Computed values

unsupported 5-cation-layer ZrO2 (101) slab cleaved from the tetragonal P42/nmc phase, indexed on a 3.6 × 3.6 × 5.2 Å cell, with 3 H2O taken up on each face per 45 Å² cell by r2SCAN+rVV10 (remark: the same calculation in HSE06 missed its lab check; sensitive to the arrangement of H; the k-mesh can miss a band edge) → ionisation energy (from the bulk band edge, mean of both faces) 6.49 eV
substrate-free HfO2 film with a thickness of 6 cation layers, cut parallel to the (010) plane of the polar Pca21 crystal, polar axis c, at -1.5% biaxial strain, bare by r2SCAN+rVV10 (remark: not checked against measurements; the k-mesh can miss a band edge) → ionisation energy (mean of both faces) 7.56 eV, electron affinity (mean of both faces) 3.49 eV, theoretical band gap (counting any surface states) 4.1 eV